{"compound": "TaTi3Si4", "space_group": "Pmmm", "method": "LAK", "remark": "doubtful: it includes the strain energy of another functional's geometry", "energy of formation [eV/atom]": -0.36}
{"compound": "Cs4HFI2", "space_group": "Cmmm", "method": "BLYP", "energy of formation [eV/atom]": -1.72}